DFT results

* LuPdGe [#44], r²SCAN geometry, a < c < b setting: LAK + Boltzmann transport with a constant mean free path (remark: the same calculation in r2SCAN missed its lab check; so anisotropic that a polycrystal's value can lie far from the mean) 295 K ordinary Hall coeff. (low field, B along a, − for electrons, + for holes) 1.89 ×10⁻¹⁰ m³/C, 295 K ordinary Hall coeff. (low field, B along b, − for electrons, + for holes) 6.00 ×10⁻¹⁰ m³/C, ordinary weak-field Hall coefficient at 295 K with the field along the c axis (negative for electron-like carriers) 4.98 ×10⁻¹⁰ m³/C, directionally averaged low-field Hall coefficient R0 at T = 295 K 4.29 ×10⁻¹⁰ m³/C
* Nb7B4C4 [Immm], r2SCAN structure, axes a < b < c: PBEsol + Boltzmann transport with a constant mean free path (remark: the same calculation in r2SCAN missed its lab check; so anisotropic that a polycrystal's value can lie far from the mean) 295 K ordinary Hall coeff. (low field, B along a, − for electrons, + for holes) -6.92 ×10⁻¹⁰ m³/C, 295 K ordinary Hall coeff. (low field, B along b, − for electrons, + for holes) -7.76 ×10⁻¹⁰ m³/C, ordinary weak-field Hall coefficient at 295 K with the field along the c axis (negative for electron-like carriers) -2.69 ×10⁻¹⁰ m³/C, directionally averaged low-field Hall coefficient R0 at T = 295 K -5.79 ×10⁻¹⁰ m³/C
* La3Cd2As6 [#12], structure optimized with r2SCAN, axes chosen so that a > c > b: HSE06 + Boltzmann transport with a constant relaxation time (remark: the same calculation in r2SCAN missed its lab check on Hall coefficients for a constant mean free path; the mean Hall coefficient's sign depends on the scattering that is assumed; so anisotropic that a polycrystal's value can lie far from the mean; numerically unsure, as it hardly conducts in one direction) directionally averaged low-field Hall coefficient R0 at T = 295 K 2.07 ×10⁻¹⁰ m³/C